When Cr_i in rhombohedral indium monoselenide is calculated with r²SCAN+rVV10 (remark: a lower state may be missing), the unpaired-spin count for q = +2 is 4, the unpaired-spin count for q = +1 is 5, the m_loc(Cr), q = +2, PAW-sphere projection is 3.46 μB and the m_loc(Cr), q = +1, PAW-sphere projection is 3.77 μB.
We ran DFT-r2SCAN on K_i in YAl3N4 [Cm] (ordered alloy) (remark: a lower state may be missing) and found that its unpaired-spin count for q = +1 is 0.0 and its unpaired-spin count for q = 0 is 1.
We ran DFT-r2SCAN on Sr_Al in ordered AlSb0.125As0.875 [F-43m] (ordered alloy, 16e site, CN = 4 (As), mean bond 2.48 Å) and found that its unpaired-spin count for q = 0 is 1 and its unpaired-spin count for q = -1 is 0.0.
We ran DFT-r2SCAN on B_Se in ordered ZnSe0.25S0.75 [P-43m] (ordered alloy) (remark: the spin is unsure) and found that its unpaired-spin count for q = +5 is 0.0, its unpaired-spin count for q = +3 is 0.0, its unpaired-spin count for q = 0 is 1, its unpaired-spin count for q = -2 is 1, its m_loc(B), q = 0, PAW-sphere projection is 0.27 μB and its m_loc(B), q = -2, PAW-sphere projection is 0.25 μB.
When interstitial Mn in MgZnSe2 [P-4m2] (an ordered alloy) is calculated with r²SCAN+rVV10 (remark: a lower state may be missing), the unpaired-spin count for q = +2 is 5, the unpaired-spin count for q = +1 is 4, the unpaired-spin count for q = 0 is 3, the m_loc(Mn), q = +2, PAW-sphere projection is 4.25 μB, the m_loc(Mn), q = +1, PAW-sphere projection is 3.87 μB and the m_loc(Mn), q = 0, PAW-sphere projection is 3.44 μB.
We ran DFT-r2SCAN on Pd_i in ordered In0.125Al0.875N [Cm] (ordered alloy) (remark: the spin is unsure; a lower state may be missing) and found that its unpaired-spin count for q = +4 is 0.0, its unpaired-spin count for q = +3 is 1, its unpaired-spin count for q = +2 is 2, its unpaired-spin count for q = +1 is 1, its unpaired-spin count for q = 0 is 0.0 and its m_loc(Pd), q = +3, PAW-sphere projection is 0.47 μB.
We ran DFT-r2SCAN on Pd_Li in ferroelectric lithium tantalate [R3c] (remark: the spin is unsure) and found that its unpaired-spin count for q = +3 is 0.0, its unpaired-spin count for q = +2 is 1, its unpaired-spin count for q = +1 is 2, its unpaired-spin count for q = 0 is 1, its unpaired-spin count for q = -1 is 0.0 and its m_loc(Pd), q = +2, PAW-sphere projection is 0.61 μB.
We ran DFT-r2SCAN on Br_F in rhombohedral yttrium oxyfluoride and found that its unpaired-spin count for q = +2 is 0.0, its unpaired-spin count for q = +1 is 1 and its unpaired-spin count for q = 0 is 0.0.
We ran DFT-r2SCAN on Rh on Ba's site in rhombohedral BaTiO3 [R3m] (remark: the spin is unsure) and found that its unpaired-spin count for q = +2 is 1, its unpaired-spin count for q = +1 is 0.0, its unpaired-spin count for q = 0 is 1, its unpaired-spin count for q = -1 is 0.0, its m_loc(Rh), q = +2, PAW-sphere projection is 0.66 μB and its m_loc(Rh), q = 0, PAW-sphere projection is 0.82 μB.
When Fe_i in sellaite (magnesium fluoride) is calculated with DFT-r2SCAN (remark: a lower state may be missing), the unpaired-spin count for q = +3 is 5, the unpaired-spin count for q = +2 is 4, the unpaired-spin count for q = +1 is 3, the m_loc(Fe), q = +3, PAW-sphere projection is 4.28 μB, the m_loc(Fe), q = +2, PAW-sphere projection is 3.68 μB and the m_loc(Fe), q = +1, PAW-sphere projection is 2.83 μB.
When a Na atom occupying a Sc lattice site in cubic Sc2O3 (at the 8a Wyckoff position with 6 O nearest neighbours, average distance 2.12 Å) is calculated with DFT-r2SCAN (remark: the spin is unsure), the unpaired-spin count for q = +2 is 2, the unpaired-spin count for q = 0 is 0.0, the unpaired-spin count for q = -1 is 1, the unpaired-spin count for q = -2 is 0.0 and the m_loc(Na), q = +2, PAW-sphere projection is 0.00 μB.
When Rh_Zr in ordered Hf0.5Zr0.5O2 [Cmmm] is calculated with DFT-r2SCAN (remark: the spin is unsure), the unpaired-spin count for q = -5 is 0.0, the m_loc(Rh), q = +2, PAW-sphere projection is 1.46 μB, the m_loc(Rh), q = +1, PAW-sphere projection is 1.16 μB, the m_loc(Rh), q = 0, PAW-sphere projection is 0.68 μB, the m_loc(Rh), q = -2, PAW-sphere projection is 0.83 μB and the m_loc(Rh), q = -3, PAW-sphere projection is 1.69 μB.
When Mn_i in alpha-gallium oxide [R-3c] is calculated with DFT-r2SCAN (remark: a lower state may be missing), the unpaired-spin count for q = +4 is 3, the unpaired-spin count for q = +2 is 5, the unpaired-spin count for q = +1 is 4, the m_loc(Mn), q = +4, PAW-sphere projection is 2.77 μB, the m_loc(Mn), q = +2, PAW-sphere projection is 4.38 μB and the m_loc(Mn), q = +1, PAW-sphere projection is 3.85 μB.
When interstitial Al in α-MoO3 [Pnma] is calculated with r²SCAN+rVV10 (remark: a lower state may be missing), the unpaired-spin count for q = +3 is 0.0, the unpaired-spin count for q = +2 is 1 and the unpaired-spin count for q = +1 is 0.0.
We ran r²SCAN+rVV10 on Pd on Al's site in Al2SbAs [P-4m2] (an ordered alloy) (remark: the spin is unsure) and found that its unpaired-spin count for q = +1 is 0.0, its unpaired-spin count for q = 0 is 1 and its m_loc(Pd), q = 0, PAW-sphere projection is 0.31 μB.
We ran r²SCAN+rVV10 on Ag_Bi in tellurobismuthite (bismuth telluride) (remark: the spin is unsure) and found that its unpaired-spin count for q = -1 is 1, its unpaired-spin count for q = -2 is 0.0 and its m_loc(Ag), q = -1, PAW-sphere projection is 0.11 μB.
When Cr_Al in ordered In0.5Al0.5P [P-4m2] is calculated with DFT-r2SCAN, the unpaired-spin count for q = +1 is 2, the unpaired-spin count for q = 0 is 3, the unpaired-spin count for q = -1 is 4, the unpaired-spin count for q = -2 is 5, the m_loc(Cr), q = +1, PAW-sphere projection is 2.32 μB and the m_loc(Cr), q = 0, PAW-sphere projection is 2.78 μB.
We ran DFT-r2SCAN on Sn on Mg's site in MgZnO2 [Pmc21] (an ordered alloy) and found that its unpaired-spin count for q = +2 is 0.0, its unpaired-spin count for q = +1 is 1, its unpaired-spin count for q = 0 is 0.0 and its m_loc(Sn), q = +1, PAW-sphere projection is 0.16 μB.
We ran DFT-r2SCAN on Re_Ga in ordered Ga0.125Al0.875N [Cm] (ordered alloy) (remark: the spin is unsure) and found that its unpaired-spin count for q = +4 is 0.0, its unpaired-spin count for q = +3 is 1, its unpaired-spin count for q = +2 is 2, its unpaired-spin count for q = +1 is 1, its unpaired-spin count for q = 0 is 0.0 and its unpaired-spin count for q = -1 is 5.
We ran DFT-r2SCAN on interstitial Ni in HfSiO4 [I41/amd] (remark: a lower state may be missing) and found that its unpaired-spin count for q = +3 is 1, its unpaired-spin count for q = +2 is 2, its unpaired-spin count for q = +1 is 1, its unpaired-spin count for q = 0 is 0.0, its unpaired-spin count for q = -2 is 0.0 and its unpaired-spin count for q = -4 is 0.0.
When Ta_Si in zirconium silicate [I4_1/amd] is calculated with DFT-r2SCAN (remark: the spin is unsure), the unpaired-spin count for q = +1 is 0.0, the unpaired-spin count for q = 0 is 1, the unpaired-spin count for q = -2 is 1, the unpaired-spin count for q = -3 is 0.0, the m_loc(Ta), q = 0, PAW-sphere projection is 0.58 μB and the m_loc(Ta), q = -2, PAW-sphere projection is 0.45 μB.
We ran DFT-r2SCAN on W_i in ordered Sc0.125Al0.875N [Cm] (ordered alloy) (remark: the spin is unsure; a lower state may be missing) and found that its unpaired-spin count for q = -1 is 1 and its unpaired-spin count for q = -2 is 2.
We ran DFT-r2SCAN on Co_i in inverse spinel zinc orthostannate [P4_122] (remark: a lower state may be missing) and found that its unpaired-spin count for q = +1 is 2 and its m_loc(Co), q = +1, PAW-sphere projection is 2.01 μB.
When Ir_Ti in cubic strontium titanate [Pm-3m] is calculated with DFT-r2SCAN (remark: the spin is unsure), the unpaired-spin count for q = +3 is 2, the unpaired-spin count for q = +2 is 3, the unpaired-spin count for q = +1 is 2, the unpaired-spin count for q = 0 is 1, the unpaired-spin count for q = -1 is 0.0 and the m_loc(Ir), q = +3, PAW-sphere projection is 0.99 μB.